orthorhombic CaGe2O5
functional: G0W0 from r2SCAN
computed minimum direct gap minus fundamental gap from G0W0, excluding exciton binding: 0.00 eV

MoNbO4 in #65
functional: DFT-HSE06
volume: 11.7 Å³/atom